Relaxed structures from a DFT study of Se on N's site at the threading mixed (a+c) dislocation in AlN (P63mc)

They can include metastable forms and reference structures, such as a clean host or a free molecule. Learned potentials proposed many of the starting structures, and made any amorphous part.

The defect in the dipole's cell (Al336N335Se, charge +1), relaxed in r2SCAN:
672
Lattice="18.421 -18.8895 1.8583 18.7425 18.8895 -2.6399 0 0 9.9566" pbc="T T T"
N 13.562 11.748 -1.68
N 22.908 11.655 -1.536
Al 27.485 7.236 -1.411
N 16.729 11.741 -1.442
N 19.851 11.694 -1.405
Al 25.941 9.854 -1.268
N 21.6 14.374 -1.256
Al 13.515 9.894 -1.154
N 18.548 14.413 -1.189
N 15.44 14.504 -1.23
Al 24.434 7.209 -1.081
Al 26.064 4.581 -1.05
Al 15.118 7.19 -0.998
Al 22.883 9.871 -0.994
Al 24.475 12.521 -1.011
Al 18.263 7.211 -0.881
Al 21.369 7.202 -0.909
Al 16.668 9.913 -0.926
Al 19.799 9.891 -0.878
Al 15.183 12.653 -0.881
N 20.429 17.103 -0.94
N 17.36 17.168 -0.904
Al 27.889 2.031 -0.773
Al 16.833 4.512 -0.8
Al 19.953 4.52 -0.773
Al 23.029 4.524 -0.847
Al 18.333 12.596 -0.757
Al 21.428 12.569 -0.803
Al 24.826 1.865 -0.686
Al 34.535 1.034 -0.6
Al 31.414 1.253 -0.638
Al 18.67 1.821 -0.586
Al 21.752 1.825 -0.613
Al 29.578 -0.498 -0.527
Al 17.071 15.347 -0.526
Al 20.133 15.29 -0.535
Al 26.598 -0.759 -0.417
N 31.867 4.679 -0.303
Al 18.955 18.023 -0.23
Al 9.45 0.452 -0.067
Al 33.414 3.719 -0.079
Al 28.345 -3.31 0.02
N 7.1 4.41 -0.012
Al 6.57 0.78 0.065
Al 3.52 0.873 0.082
Al 13.176 -3.684 0.231
N 28.972 4.647 0.325
N 8.831 7.087 0.294
Al 5.437 3.537 0.396
N 10.395 9.892 0.433
N 10.376 4.265 0.475
N 27.434 7.252 0.468
Al 30.341 -6.357 0.615
N 8.729 -4.67 0.635
Al 8.625 3.427 0.604
N 11.964 7.108 0.649
N 25.898 9.882 0.616
Al 11.767 -6.375 0.706
Al 30.545 3.9 0.733
Al 7.189 6.197 0.698
N 7.18 -7.279 0.794
N 26.048 4.559 0.831
N 24.412 7.211 0.805
N 13.53 9.917 0.764
Al 29.012 6.407 0.885
N 15.13 7.185 0.915
N 22.854 9.889 0.898
N 24.42 12.562 0.876
Al 10.256 -9.023 0.975
Al 10.28 -3.875 1
N 32.728 -1.512 1.014
N 13.677 4.409 0.961
N 23.038 4.51 1.045
Al 10.36 6.112 1.038
N 18.27 7.209 1.023
N 21.365 7.201 0.986
Al 27.472 9.008 1.04
N 16.67 9.924 0.984
N 19.785 9.905 1.021
N 15.179 12.668 1.026
N 27.937 1.954 1.111
N 16.853 4.494 1.107
N 19.969 4.507 1.127
N 18.304 12.621 1.146
N 21.386 12.599 1.093
Al 8.751 -6.417 1.205
N 5.844 -4.579 1.177
N 24.857 1.83 1.213
Al 11.934 8.953 1.19
Al 32.495 -3.304 1.28
N 29.559 -0.539 1.346
N 34.535 1.07 1.303
N 31.44 1.376 1.256
N 12.503 1.611 1.326
N 15.602 1.764 1.309
N 18.693 1.803 1.316
N 21.777 1.806 1.287
Al 25.98 6.347 1.306
Al 27.616 3.747 1.386
Al 13.558 6.25 1.417
Al 24.413 8.984 1.374
Al 13.574 11.727 1.367
N 20.057 15.327 1.36
N 16.965 15.368 1.369
N 7.81 -1.971 1.505
N 20.502 -0.903 1.516
N 23.575 -0.893 1.494
N 26.633 -0.819 1.477
Al 12.16 3.436 1.538
Al 22.927 6.307 1.543
Al 15.091 9.002 1.471
N 4.753 -1.835 1.622
N 11.323 -1.332 1.632
N 14.348 -0.995 1.63
N 17.426 -0.916 1.559
Al 24.607 3.639 1.634
Al 16.719 6.308 1.6
Al 19.84 6.311 1.637
Al 18.232 9.008 1.595
Al 21.34 8.988 1.562
Al 16.721 11.717 1.635
Al 22.924 11.65 1.553
N 22.331 -14.387 1.717
N 19.218 -14.332 1.738
Al 7.403 -3.751 1.737
N 19.219 -3.612 1.739
N 22.3 -3.614 1.708
N 25.396 -3.587 1.748
Al 34.343 -0.747 1.675
Al 15.32 3.58 1.714
Al 21.542 3.614 1.746
Al 19.85 11.682 1.675
N 18.89 18.059 1.667
Al 31.322 -0.496 1.783
N 9.421 0.485 1.794
Al 18.447 3.613 1.772
N 33.386 3.793 1.79
Al 21.578 14.356 1.828
Al 15.345 14.451 1.781
N 16.155 -14.266 1.897
N 20.931 -11.686 1.871
N 24.077 -11.741 1.926
N 22.538 -9.023 1.922
N 20.921 -6.317 1.859
N 24.039 -6.324 1.887
N 16.162 -3.634 1.855
N 28.494 -3.432 1.905
Al 23.356 0.926 1.922
Al 26.46 1.015 1.865
Al 29.585 1.401 1.917
Al 18.499 14.393 1.87
Al 18.872 -17.963 1.977
N 17.833 -11.645 1.974
N 19.422 -8.993 1.951
N 25.681 -9.036 2.038
N 17.831 -6.309 1.951
N 27.186 -6.274 2.048
Al 4.429 -3.643 2.001
N 6.576 0.82 1.954
Al 14.126 0.833 2.006
N 3.533 0.9 1.98
Al 17.189 0.898 1.984
Al 20.269 0.91 1.963
N 16.336 -8.982 2.126
N 13.149 -3.76 2.096
Al 33.052 2.012 2.054
Al 20.399 17.079 2.135
Al 20.742 -15.291 2.227
N 14.764 -11.609 2.247
N 14.772 -6.343 2.178
Al 18.998 -1.801 2.196
Al 22.071 -1.795 2.162
Al 25.156 -1.753 2.159
Al 28.256 -1.596 2.168
Al 11.179 0.52 2.178
Al 17.325 17.134 2.169
Al 17.676 -15.239 2.313
Al 15.938 -1.825 2.276
Al 9.497 -1.492 2.339
Al 6.367 -1.016 2.291
N 5.459 3.572 2.302
Al 22.47 -12.619 2.425
N 13.263 -8.975 2.445
Al 17.722 -4.508 2.442
Al 20.779 -4.508 2.359
Al 23.871 -4.5 2.366
Al 12.899 -1.971 2.393
Al 3.278 -0.92 2.36
Al 19.373 -12.576 2.456
Al 20.972 -9.905 2.506
Al 24.088 -9.939 2.544
Al 19.389 -7.202 2.514
Al 22.48 -7.217 2.476
N 30.405 -6.186 2.521
Al 27.012 -4.419 2.468
N 8.646 3.44 2.498
N 30.411 3.704 2.499
Al 16.316 -12.531 2.646
Al 17.893 -9.879 2.616
Al 25.609 -7.208 2.568
N 11.714 -6.344 2.584
Al 14.712 -4.554 2.647
N 7.215 6.215 2.606
N 11.722 -11.599 2.666
Al 27.225 -9.97 2.734
Al 16.336 -7.205 2.686
Al 8.206 1.594 2.657
Al 5.128 1.743 2.669
Al 2.053 1.808 2.681
Al 28.732 -7.167 2.84
N 10.15 -3.657 2.77
Al 31.958 4.609 2.813
N 28.955 6.362 2.764
Al 14.835 -9.855 2.877
N 10.204 -8.997 2.855
N 27.425 8.979 2.923
Al 13.293 -12.478 3.039
Al 13.293 -7.211 3.007
N 10.414 6.118 2.96
N 8.693 -6.362 3.083
Al 11.706 -4.556 3.101
N 32.204 -3.458 3.118
Al 7.1 4.368 3.051
N 11.966 8.953 3.11
Al 30.521 -4.385 3.186
N 25.928 6.312 3.192
Al 11.786 -9.854 3.264
N 27.521 3.669 3.252
N 13.585 6.241 3.327
N 24.375 8.966 3.262
N 13.574 11.756 3.268
Al 10.265 -7.25 3.45
N 12.14 3.449 3.429
Al 29.084 4.622 3.441
N 22.888 6.283 3.437
Al 8.793 7.063 3.356
N 15.104 9.012 3.382
N 22.907 11.655 3.442
N 24.546 3.597 3.525
N 16.714 6.3 3.505
N 19.816 6.297 3.536
N 18.226 9.015 3.498
N 21.32 8.982 3.457
Al 10.337 9.844 3.506
N 16.72 11.752 3.546
N 7.296 -3.663 3.602
N 34.267 -0.752 3.557
N 15.298 3.563 3.621
N 21.497 3.583 3.645
Al 10.411 4.284 3.558
Al 27.484 7.237 3.567
N 19.85 11.695 3.574
N 31.294 -0.546 3.654
N 18.414 3.59 3.675
Al 11.944 7.109 3.71
Al 25.941 9.855 3.71
N 21.599 14.374 3.72
N 15.414 14.522 3.69
Al 8.847 -4.627 3.755
N 23.312 0.886 3.823
N 26.417 0.964 3.766
N 29.535 1.315 3.809
Al 13.509 9.912 3.838
N 18.544 14.416 3.771
N 18.88 -17.938 3.878
Al 7.227 -7.26 3.893
N 4.349 -3.595 3.89
N 14.099 0.799 3.901
N 17.155 0.866 3.882
N 20.228 0.876 3.864
N 33.032 2.046 3.934
Al 26.063 4.581 3.928
Al 24.434 7.209 3.897
Al 32.663 -1.616 4.043
Al 13.653 4.448 4.022
Al 15.115 7.193 3.983
Al 22.882 9.871 3.984
Al 24.475 12.521 3.967
N 20.424 17.104 4.036
N 20.755 -15.265 4.128
N 18.958 -1.835 4.094
N 22.036 -1.83 4.062
N 25.127 -1.793 4.062
N 28.22 -1.663 4.065
N 11.158 0.552 4.052
Al 23.029 4.523 4.131
Al 18.262 7.213 4.098
Al 21.369 7.202 4.07
Al 16.665 9.919 4.054
Al 19.798 9.892 4.1
Al 15.167 12.671 4.102
N 17.346 17.171 4.077
N 17.676 -15.211 4.207
N 15.897 -1.864 4.171
N 9.437 -1.381 4.239
N 6.304 -0.959 4.192
Al 27.889 2.031 4.205
Al 16.832 4.513 4.179
Al 19.953 4.52 4.206
Al 18.333 12.599 4.221
Al 21.429 12.569 4.175
N 22.481 -12.597 4.327
Al 5.855 -4.599 4.277
N 17.679 -4.538 4.335
N 20.748 -4.533 4.257
N 23.849 -4.527 4.27
N 12.879 -2.026 4.271
N 3.214 -0.873 4.258
Al 31.409 1.24 4.331
Al 24.829 1.861 4.291
N 19.37 -12.558 4.351
N 20.965 -9.898 4.404
N 19.363 -7.213 4.409
N 22.47 -7.227 4.378
N 26.975 -4.473 4.375
Al 34.512 1.004 4.367
Al 12.504 1.676 4.398
Al 15.585 1.793 4.384
Al 18.67 1.821 4.392
Al 21.753 1.824 4.365
Al 20.137 15.29 4.44
N 16.298 -12.509 4.532
N 17.87 -9.873 4.507
N 24.097 -9.934 4.45
N 25.614 -7.224 4.481
N 14.649 -4.591 4.53
Al 29.57 -0.492 4.471
N 8.153 1.662 4.547
Al 17.103 15.35 4.471
Al 17.403 -17.016 4.604
N 27.245 -9.986 4.648
N 16.292 -7.22 4.574
Al 7.755 -2.045 4.606
Al 17.408 -0.893 4.637
Al 20.479 -0.885 4.595
Al 23.55 -0.869 4.572
Al 26.608 -0.777 4.559
N 2.003 1.848 4.579
N 5.085 1.792 4.567
N 28.741 -7.228 4.729
Al 4.721 -1.865 4.7
Al 11.294 -1.213 4.728
Al 14.334 -0.953 4.707
N 31.874 4.679 4.676
Al 18.956 18.027 4.75
Al 19.254 -14.365 4.821
Al 22.35 -14.417 4.793
N 14.795 -9.864 4.763
Al 19.203 -3.595 4.819
Al 22.271 -3.595 4.783
Al 25.353 -3.56 4.818
N 13.246 -12.502 4.916
N 13.235 -7.24 4.89
Al 20.907 -6.306 4.937
Al 16.16 -3.608 4.941
Al 28.416 -3.415 4.906
Al 9.449 0.452 4.912
Al 33.415 3.709 4.898
Al 16.215 -14.303 4.989
Al 24.066 -11.756 4.995
Al 20.943 -11.7 4.95
Al 19.43 -8.991 5.033
Al 22.527 -9.023 4.997
Al 17.834 -6.297 5.035
Al 24.008 -6.311 4.959
N 11.62 -4.637 4.968
N 30.108 -4.453 5.023
Al 6.567 0.78 5.044
N 7.099 4.41 4.966
Al 17.867 -11.657 5.061
N 11.738 -9.88 5.145
Al 25.65 -9.044 5.104
Al 27.128 -6.266 5.115
Al 3.514 0.872 5.06
Al 16.363 -8.979 5.216
Al 13.176 -3.684 5.209
Al 14.82 -11.629 5.341
N 10.206 -7.283 5.328
Al 14.793 -6.323 5.273
N 28.974 4.649 5.302
N 8.828 7.086 5.273
Al 30.299 -6.365 5.391
Al 5.435 3.536 5.374
N 27.435 7.252 5.447
N 10.378 9.884 5.421
Al 13.308 -8.986 5.54
N 10.377 4.266 5.454
N 8.728 -4.67 5.614
Al 8.625 3.427 5.582
N 11.964 7.113 5.627
N 25.899 9.881 5.594
Al 11.767 -6.375 5.684
Al 30.548 3.9 5.703
Al 7.187 6.196 5.677
Al 11.783 -11.624 5.765
N 7.179 -7.279 5.773
N 26.049 4.56 5.809
N 24.413 7.211 5.783
N 13.515 9.962 5.752
N 32.705 -1.464 5.923
N 13.677 4.412 5.939
Al 29.013 6.408 5.863
N 15.125 7.196 5.893
N 22.855 9.887 5.876
N 24.422 12.561 5.854
Al 10.256 -9.022 5.953
Al 10.28 -3.875 5.977
N 23.037 4.511 6.023
Al 10.36 6.114 6.015
N 18.268 7.212 6.001
N 21.364 7.201 5.965
Al 27.472 9.008 6.018
N 16.668 9.931 5.96
N 19.786 9.903 5.998
N 15.163 12.709 6.015
N 27.94 1.955 6.09
N 16.851 4.498 6.085
N 19.968 4.509 6.105
N 18.31 12.622 6.123
N 21.39 12.597 6.072
Al 8.751 -6.417 6.183
N 5.843 -4.578 6.155
N 31.439 1.378 6.229
N 24.854 1.834 6.189
Al 11.932 8.962 6.166
N 29.564 -0.542 6.345
N 34.532 1.078 6.269
N 12.503 1.612 6.304
N 15.602 1.765 6.287
N 18.692 1.804 6.294
N 21.776 1.807 6.265
Al 25.98 6.348 6.284
Al 13.504 11.813 6.339
N 20.093 15.328 6.336
Al 32.713 -3.203 6.405
N 26.613 -0.807 6.447
Al 27.617 3.75 6.363
Al 13.557 6.254 6.395
Al 15.082 9.023 6.444
Al 24.413 8.984 6.352
N 17.078 15.371 6.365
N 17.35 -16.986 6.497
N 7.809 -1.97 6.483
N 17.425 -0.916 6.537
N 20.499 -0.902 6.494
N 23.567 -0.889 6.47
Al 12.16 3.437 6.516
Al 22.927 6.308 6.522
Al 21.34 8.987 6.54
Al 22.927 11.648 6.532
N 4.751 -1.834 6.599
N 11.323 -1.332 6.609
N 14.347 -0.994 6.608
Al 24.606 3.642 6.612
Al 16.716 6.313 6.577
Al 19.839 6.312 6.614
Al 18.229 9.011 6.573
Al 16.711 11.725 6.604
N 18.918 18.068 6.643
N 22.329 -14.388 6.696
N 19.214 -14.336 6.716
Al 7.403 -3.751 6.714
N 19.217 -3.611 6.717
N 22.293 -3.611 6.685
N 25.376 -3.578 6.724
Al 34.34 -0.728 6.662
Al 15.319 3.582 6.692
Al 18.446 3.615 6.75
Al 21.541 3.615 6.724
Al 19.852 11.678 6.653
N 20.93 -11.688 6.85
N 20.92 -6.317 6.838
N 16.161 -3.633 6.833
N 28.403 -3.408 6.807
Al 31.325 -0.489 6.784
N 9.42 0.486 6.773
Al 26.455 1.025 6.84
N 33.386 3.792 6.768
Al 21.599 14.353 6.808
Al 15.458 14.487 6.817
N 16.154 -14.271 6.874
N 24.076 -11.741 6.904
N 19.421 -8.994 6.93
N 22.537 -9.024 6.9
N 17.831 -6.309 6.93
N 24.035 -6.322 6.866
N 6.575 0.821 6.932
Al 20.267 0.911 6.941
Al 23.354 0.929 6.9
Al 29.597 1.431 6.907
Al 18.557 14.385 6.868
Al 18.862 -17.968 6.954
N 17.832 -11.646 6.952
N 25.679 -9.036 7.016
N 27.175 -6.258 7.03
Al 29.96 -4.39 7.01
Al 4.43 -3.643 6.978
Al 14.126 0.834 6.984
N 3.531 0.901 6.957
Al 17.189 0.899 6.962
Al 33.052 2.014 7.036
N 16.337 -8.982 7.104
N 13.15 -3.759 7.074
Al 22.066 -1.793 7.14
Al 25.142 -1.743 7.137
Al 28.218 -1.565 7.119
Al 17.361 17.148 7.147
Al 20.417 17.079 7.115
Al 20.739 -15.293 7.205
N 14.766 -11.609 7.225
N 14.772 -6.343 7.157
Al 18.996 -1.8 7.174
Al 11.179 0.521 7.156
Al 17.671 -15.248 7.289
N 30.313 -6.222 7.29
Al 20.775 -4.508 7.337
Al 23.856 -4.498 7.342
Al 15.937 -1.825 7.254
Al 9.498 -1.492 7.317
Al 6.367 -1.016 7.269
Al 3.277 -0.919 7.338
N 5.459 3.574 7.281
Al 19.372 -12.579 7.434
Al 22.469 -12.62 7.404
N 13.264 -8.976 7.423
Al 17.721 -4.508 7.421
Al 12.899 -1.971 7.371
Al 20.971 -9.906 7.484
Al 24.087 -9.939 7.522
Al 19.388 -7.203 7.492
Al 22.479 -7.218 7.454
Al 25.606 -7.209 7.548
Al 26.943 -4.413 7.453
N 8.646 3.441 7.476
N 30.408 3.695 7.47
Al 16.316 -12.534 7.624
N 11.724 -11.6 7.644
Al 17.893 -9.88 7.594
N 11.715 -6.344 7.563
Al 14.712 -4.554 7.626
Al 8.205 1.594 7.635
Al 5.128 1.744 7.647
N 7.217 6.219 7.585
Al 27.218 -9.974 7.717
Al 16.336 -7.205 7.664
N 10.152 -3.657 7.747
Al 2.053 1.809 7.659
N 28.957 6.36 7.743
N 10.205 -8.998 7.834
Al 28.743 -7.167 7.801
Al 31.955 4.605 7.79
Al 14.836 -9.856 7.856
N 10.415 6.119 7.938
N 27.425 8.979 7.901
Al 13.296 -12.479 8.017
Al 13.294 -7.211 7.985
Al 7.101 4.37 8.03
N 8.694 -6.362 8.061
Al 11.707 -4.556 8.079
N 32.65 -3.186 8.147
N 11.97 8.947 8.084
Al 11.787 -9.855 8.242
N 27.522 3.67 8.229
N 25.929 6.312 8.17
N 24.376 8.966 8.24
N 13.586 6.24 8.306
Al 8.796 7.068 8.335
Al 10.266 -7.251 8.428
N 12.14 3.449 8.407
Al 29.085 4.62 8.42
N 22.888 6.283 8.415
N 15.111 9.006 8.354
N 21.32 8.982 8.436
N 34.329 -0.685 8.549
N 24.545 3.599 8.503
Al 10.411 4.284 8.535
N 16.715 6.298 8.482
N 19.817 6.296 8.514
N 18.229 9.012 8.476
Al 10.353 9.859 8.479
N 7.301 -3.663 8.579
N 15.298 3.562 8.599
N 21.497 3.584 8.623
Al 8.851 -4.628 8.733
N 31.333 -0.527 8.657
N 26.41 0.975 8.741
N 18.414 3.59 8.653
Al 11.944 7.106 8.688
N 20.228 0.876 8.842
N 23.311 0.888 8.801
N 29.541 1.32 8.791
N 18.877 -17.936 8.854
Al 7.229 -7.261 8.871
N 4.362 -3.595 8.867
N 14.099 0.799 8.879
N 17.155 0.865 8.861
N 33.04 2.059 8.919
N 22.034 -1.829 9.041
N 25.122 -1.786 9.041
N 28.189 -1.63 9.013
N 11.159 0.552 9.03
Al 13.653 4.448 9
N 20.755 -15.264 9.106
N 15.897 -1.864 9.149
N 18.958 -1.835 9.072
Al 32.752 -1.555 9.056
N 17.675 -15.209 9.182
N 20.748 -4.533 9.235
N 23.85 -4.525 9.247
N 12.88 -2.027 9.249
N 9.439 -1.381 9.217
N 6.309 -0.959 9.17
N 3.226 -0.871 9.236
N 19.37 -12.557 9.329
N 22.482 -12.595 9.305
Al 5.863 -4.601 9.255
N 17.679 -4.538 9.313
N 20.967 -9.897 9.382
N 24.102 -9.929 9.429
N 19.364 -7.212 9.387
N 22.475 -7.225 9.357
N 26.987 -4.442 9.36
Al 12.504 1.676 9.376
Al 15.585 1.793 9.362
N 16.297 -12.509 9.51
N 17.871 -9.873 9.485
N 25.633 -7.214 9.46
N 14.649 -4.591 9.509
N 8.155 1.663 9.526
N 5.089 1.793 9.545
Al 17.402 -17.013 9.581
N 27.252 -9.975 9.632
N 16.292 -7.22 9.552
Al 7.758 -2.045 9.584
Al 17.408 -0.893 9.616
Al 20.478 -0.885 9.574
Al 23.546 -0.867 9.553
N 2.011 1.852 9.557
N 14.795 -9.865 9.741
N 28.806 -7.179 9.734
Se 30.549 -4.141 9.679
Al 4.729 -1.866 9.679
Al 11.295 -1.213 9.706
Al 14.334 -0.953 9.685
Al 19.253 -14.364 9.799
Al 22.351 -14.416 9.771
Al 19.203 -3.595 9.798
Al 22.271 -3.595 9.763
Al 25.344 -3.551 9.807
N 13.245 -12.505 9.895
Al 20.943 -11.699 9.929
N 13.235 -7.24 9.868
Al 20.91 -6.306 9.916
Al 24.015 -6.309 9.938
N 11.62 -4.637 9.946
Al 16.16 -3.608 9.92
Al 16.214 -14.303 9.967
Al 24.068 -11.753 9.974
Al 17.867 -11.657 10.039
Al 19.431 -8.991 10.012
Al 22.529 -9.022 9.975
Al 17.835 -6.297 10.014
N 11.739 -9.881 10.123
Al 25.655 -9.037 10.085
Al 27.154 -6.25 10.099
Al 16.363 -8.98 10.194
Al 14.819 -11.631 10.319
N 10.206 -7.283 10.306
Al 14.793 -6.323 10.252
Al 13.307 -8.987 10.519
Al 11.784 -11.625 10.743
N 17.367 -16.969 11.477
